## ordered AlP<sub>0.25</sub>As<sub>0.75</sub> in P3m1, Se incorporated on the As sublattice (Se<sub>As</sub>) (site 2 of 3), site fraction 1/12
WC results
remark: doubtful: it includes the strain energy of another functional's geometry
substitution energy: 0.44 eV

## Sc<sub>4</sub>FeTe in C2/c
DFT-PBEsol results
DOS near E<sub>F</sub> (about ±0.4 eV): 0.944 states/eV per atom

## L12 NbRu3 in Pm-3m, Zr substituting for Nb, 25% Zr
DFT-PBEsol results
DOS near E<sub>F</sub> (about ±0.4 eV): 1.113 states/eV per atom

## FrAt in Pm-3m
DFT-PBEsol results
remark: without LO-TO splitting
maximum zone-center phonon frequency (no LO-TO splitting): 45 1/cm

## Ti<sub>2</sub>PtAl<sub>3</sub> in Cmmm, neutral vacant Pt site (Vac<sub>Pt</sub>), 36-atom cell, μ<sub>i</sub> = μ<sub>i</sub>(pure element)
DFT-PBEsol results
defect formation energy: 3.74 eV

## FeCoSi in P-62m, (10-10) surface plane, d<sub>slab</sub> = 5.1 Å
DFT-HSE06 results
remark: doubtful
work function: 4.33 eV

## BaMgPt<sub>2</sub>Al in I-4m2, Pd incorporated on the Pt sublattice (Pd<sub>Pt</sub>), site fraction 1/10
DFT-r2SCAN results
DOS near E<sub>F</sub> (about ±0.4 eV): 0.433 states/eV per atom

## KTlCl<sub>2</sub> in Fm-3m, (110) surface plane, d<sub>slab</sub> = 10.6 Å
DFT-HSE06 results
computed energy gap: 4.75 eV